Computed values

InGaZnO4 (amorphous, quench rate = 270 K/ps), In atom (neighbours O at 2.07, 2.08, 2.15 and 2.17 Å; nearest metal Zn at 2.91 Å; 4.4 Å from the defect) at an O vacancy (charge +1; the missing O was bonded to 2 In and 1 Ga; nearest metals In at 2.0 Å, In at 2.1 Å, Ga at 2.3 Å, Ga at 3.5 Å and In at 3.8 Å) | DFT-r2SCAN (remark: not checked against measurements; a learned potential made the glass; this method's Ga and In couplings were 30 to 70% too small in two measured radicals; the isotropic part lacks core polarization; this form is never the stable one in HSE06) | ¹¹⁵In isotropic hyperfine coupling constant 188 MHz | ¹¹⁵In hyperfine interaction along the principal axis of weakest coupling 185 MHz | A_mid(¹¹⁵In) (hyperfine principal value of intermediate magnitude) 186 MHz | principal value of A(¹¹⁵In) with the largest magnitude 192 MHz